DFT-r2SCAN run on Cs1 Dy1 S4 Si1 [P2_12_12_1] finished: bulk modulus B = 26 GPa
DFT-r2SCAN run on Mg2 S1 Se1 [I-42d] finished: bulk modulus B = 55 GPa
r²SCAN+rVV10 run on O10 Ru3 Sr2 [C2/m] finished: bulk modulus B = 74 GPa
DFT-r2SCAN run on Ni1 Si1 W1 [Pnma] finished: bulk modulus B = 266 GPa
DFT-r2SCAN run on Li1 P1 Sr1 [P6_3/mmc] finished: bulk modulus B = 48 GPa
DFT-r2SCAN run on B2 Ir3 Nd1 [P6/mmm] finished: bulk modulus B = 250 GPa
r²SCAN+rVV10 run on cubic barium zirconate [Pm-3m] finished: bulk modulus B = 168 GPa
DFT-r2SCAN run on triclinic niobium trisulfide finished: bulk modulus B = 32 GPa